First-principles data

At the RPBE level, the asymmetric 50.1° grain boundary (2 -3 0)/(-2 8 -7) (Σ39) in CsCl-type NiAl (remark: not checked against measurements) shows a grain boundary energy of 1.1 J m⁻². According to r²SCAN+rVV10 on rev-vdW-DF2 geometries, an ordered monolayer of the carboxylic acid C9H18O2 (R-COOH → RCOO* + H*, R = octyl, H* on a surface anion) on bare monoclinic ZrO2(-111) (remark: this kind of calculation missed its lab check) has a coverage Γ with the lowest energy per adsorbed molecule (2.25 or 4.51) of 2.25 molecules/nm². At the r²SCAN level, MnP-type PdSi(010) roughened by 0.5 monolayer of its own atoms on random lattice sites (mean of 2 samples, 137 Å² surface cell) (remark: not checked against measurements) shows a k∥-conserving fraction of electron reflection of 0.39 and a R_inter (fraction of electrons reflected into another band) of 0.61. According to r²SCAN+rVV10, polar orthorhombic (Pca21) ZrO2 with Y on 6.25% of the cation sites and F on 3.12% of the anion sites (stress-free, one quasi-random Zr30Y2O62F2 cell) (remark: not checked against measurements) has a calculated Eg (counting any defect levels) of 4.43 eV.